Calculated properties

| Compound | Symmetry | Theory | Spin splitting between the valence band edges [eV] | Conduction band edge splitting ΔEc between spin channels [eV] |
|---|---|---|---|---|
| C11H18EuI2N4O3 | P-1 | r2SCAN+rVV10 | 1.84 | 0.19 |
| monoclinic Sr2UAmO6 | P21/c, No. 14 | r2SCAN+U | 2.32 | 1.49 |
| monoclinic Sr2CaNpO6 | P21/c, No. 14 | r2SCAN+U | 0.03 | 0.12 |
| trigonal CdCrPuO6 | P-31c, No. 163 | r2SCAN+U | 1.08 | 0.47 |
| rhombohedral CsK2PuCl6 | R3, No. 146 | r2SCAN+U | 1.88 | 1.68 |
| Tl2Pu2HfSe6 | C2/m | r2SCAN+rVV10 | 0.61 | 0.71 |
| monoclinic Cu2Cl3 | Cc, No. 9 | r2SCAN+U | 0.37 | 3.45 |
| Mn2O3 | R-3 | r2SCAN+U | 1.25 | 1.77 |
| monoclinic K2LiPuBr6 | P21/c, No. 14 | r2SCAN+U | 1.09 | 1.71 |
| rhombohedral CsZn2PuBr8 | R-3, No. 148 | r2SCAN+U | 0.03 | 1.68 |
| tetragonal CrTiWO6 | P42nm, No. 102 | r2SCAN+U | 1.28 | 0.48 |
| triclinic C10H12CuN4O6S2 | P-1, No. 2 | r2SCAN+rVV10 | 0.01 | 1.65 |